Computed values

## S substituting for Al at the metastable form of the coincidence interface of Al3Sc(111) with N-terminated wurtzite AlN(000-1), 1.16 nm² of interface per solute atom, surface cell ratio 4:13, relative rotation 13.9°, residual AlN strain 3.2% / 3.2%
DFT-PBEsol results
remark: not checked against measurements; an idealized interface, with no sites tried inside the AlN; the clean interface may be only metastable; the solute relaxes over 1 Å off that site
segregation energy from a substitutional site in bulk Al3Sc (negative if bound) (most stable site): -1.84 eV

## ZnO (space group P63mc) with 1.39% In occupancy of the Zn sites (5.9×10²⁰ In atoms per cm³), neutral dopants on a regular lattice, r2SCAN cell of the dopant-free crystal, SOC off
TASK on r2SCAN geometries results
remark: not checked against measurements
Fermi level above the conduction band edge: 0.769 eV

## hydroxylated m-HfO2(-111) with terminal and bridging OH coverages of 2.3 and 2.3 nm⁻², surface Hf atom (bonded to 6 O, and to O of the adsorbate; 1.8 Å below the adsorbate-free surface's top heavy atom; one of 2 alike) beside reacted hexafluoroacetylacetone (enol) (split into C5HF6O2 (on Hf) and H (on O)), adsorbed at a surface density of 0.76 × 10¹⁴ per cm²
r2SCAN+rVV10 results
remark: other products may be lower
shortest bond length Hf-O: 2.06 Å
longest bond length Hf-O: 2.28 Å
bond length Hf-O (to the adsorbate): 2.20 Å

## gaseous RhH, name: rhodium monohydride
ωB97M-V//ωB97X-D3(BJ) results
ground-state spin multiplicity: 3

## clean W(110), ordered monolayer of the phosphonic acid C8H19O3P (R-PO(OH)2 → RPO3H* + ½ H2, R = octyl)
r2SCAN+rVV10 on rev-vdW-DF2 geometries results
remark: this kind of calculation missed its lab check
packing density with the lowest energy per molecule (out of 3.54, 4.04 and 4.72): 4.72 molecules/nm²

## F⁻-mediated splitting of SiF3-OSiH3 (SiO2 model cluster) at its Si–O bond under aqueous conditions, 3 additional explicit H₂O, etchant at 1 mol L⁻¹, associative reaction path
r2SCAN-D4/SMD//B3LYP-D4 results
remark: this method missed its lab check; rough, as its top isn't a saddle
Gibbs energy barrier at 25 °C (largest rise from the reactants or any minimum reached first): 43.3 kJ/mol
log10 of the Eyring rate per bond in s⁻¹ (25 °C, 1 mol/L of etchant): 5.2

## amorphous In-Ga-Zn oxide (In:Ga:Zn = 5:1:3), In atom (bonded to 5 O at 2.08 to 2.17 Å), defect-free, quenched sample 2
r2SCAN with semicore states results
remark: such values missed their lab check, which had only other elements; a learned potential made the glass; the sign means little, as η is near 1
quadrupole coupling C_Q of ¹¹⁵In: 235 MHz

## Si2N2O in non-crystalline form, reaction Si-N + HBr → Si-Br + H-N of one molecule with one Si-N bond, minimum over the sampled bonds of this type
rev-vdW-DF2 on r2SCAN+rVV10 geometries results
remark: barely checked against measurements; a learned potential made the glass; probably about 0.2 eV too low, to judge by coupled cluster on molecules; the molecule may have easier ways to react; the attacked bond doesn't fully break
transition-state energy (relative to the free gas and the empty glass): 0.68 eV

## elementary step SiFN(CH3)2* + * → SiN(CH3)2* + F* on C54-TiSi2(111) with Si termination
optB88-vdW//rev-vdW-DF2 results
remark: the same calculation in rev-vdW-DF2 missed its lab check
activation barrier from the adsorbed reactant: 0.80 eV

## alpha-Al2O3, Br dopant on an O site, charge +1, atom: O with 4 Al at 1.75 to 2.07 Å, 3.9 Å from the defect
r2SCAN ΔSCF results
remark: such values missed their lab check
core-level O 1s binding-energy shift (relative to the perfect crystal): 0.78 eV
initial-state part of the O 1s shift (relative to the perfect crystal): 0.69 eV
final-state (screening) part of the O 1s shift (relative to the perfect crystal): 0.09 eV

## TS1 for Si–O bond cleavage in Si(OSiH3)2(OH)-OSiH3 (SiO2 cluster model) by aqueous OH⁻, 3 further explicit waters, etchant at 1 mol/L, associative path; at this point: Si-O forms and 2 H transfers
B3LYP-D4/C-PCM results
Si-O distance (bond to the leaving group): 1.652 Å
magnitude of the imaginary frequency: 197 cm-1
Si-O distance (forming bond): 2.111 Å
angle between the forming bond and the bond to the leaving group: 84 degrees

## BN (F-43m), 30° Shockley partial dislocation, Burgers vector 1/6⟨112⟩, line along ⟨110⟩, glide plane (111), core structure: shuffle set, without the glide set's core column, dipole array with cores 12 Å apart
DFT-r2SCAN results
remark: not checked against measurements
smallest bond angle (at the N core): 101 degrees
largest bond angle (at the N core): 119 degrees
lowest change in an atom's Voronoi volume from the bulk (at the N core): -4.2 %
highest change in an atom's Voronoi volume from the bulk (at the N core): 35.4 %

## gas-phase reaction Al(C2H5)2Cp → Al(C2H5)Cp + C2H5
a collision-limit estimate on ωB97M-V//PBE0-D3(BJ) with Lindemann falloff results
remark: not checked against measurements
log10 of an upper bound on the rate constant in s⁻¹ (300 °C, in 100 Pa of N2): -8.1

## amorphous Si3N4, surface groups: 4.3 NH2/nm² + 4.3 NH/nm², reaction SiH2I2 → SiH2I* + I*, 1.16 nm² of surface per supercell
r2SCAN+rVV10 results
remark: this method missed its lab check on barriers; its edge-sharing tetrahedra may be unusually reactive; one patch of a glass that a learned potential made; the slab has a lower form
transition-state energy (relative to the separated reactants): -0.12 eV

## wurtzite AlN with Zn on 8.33% of the cation sites and Si on 8.33% of the cation sites, (0001) film at 0% biaxial strain, one quasi-random Al40Zn4Si4N48 cell, single domain
DFT-PBEsol results
remark: not checked against measurements
piezoelectric constant e33: 1.48 C/m²
piezoelectric constant e31: -0.61 C/m²
piezoelectric constant e15: -0.34 C/m²
piezoelectric constant e31,f of a clamped film: -1.06 C/m²

## gas-phase dissociation Mo(iPrCp)H → MoH + iPrCp
r2SCAN-D4//ωB97X-D3(BJ) results
remark: not checked against measurements; a ground state's spin is unsure
bond dissociation energy at 0 K: 2.76 eV